Simulation summary

formula; case; functional; remark; activation energy from the adsorbed reactant [eV]
the reaction CHCCH(CH)O* → CHCHO* + CHC* on Ir(100); -; r2SCAN+rVV10//rev-vdW-DF2; the same calculation in rev-vdW-DF2 missed its lab check; 0.76
the reaction N2O* → NO* + N* on Mo(110) precovered with 2.3 (Cp) per nm²; 1.75 nm² cell; RPBE//rev-vdW-DF2; "an adsorbed state may be short-lived; it may split as it lands"; 0.45